First-principles data

Compound, Symmetry, Case, Method, Result
rhombohedral InAlO3, "R3c, no. 161", -, DFT (LDA), theoretical minimum direct band gap 2.445 eV
MgSiAsP, P1, P1 order with 58% unlike pairs, GW (G0W0@r2SCAN), theoretical bandgap energy 1.95 eV